Computed values

DFT-r2SCAN run on FeNi6Al (space group P4/mmm, tetragonal) finished: enthalpy of formation = -0.28 eV/atom
r2SCAN+rVV10 run on RbNaPtCl6 (space group P312, trigonal) finished: enthalpy of formation = -1.38 eV/atom
DFT-r2SCAN run on ordered Hf0.5Ti0.5Al3 (space group P4/mmm, tetragonal) finished: enthalpy of formation = -0.41 eV/atom
DFT-r2SCAN run on Ag4Sb (space group I4/m, tetragonal) finished: enthalpy of formation = 0.05 eV/atom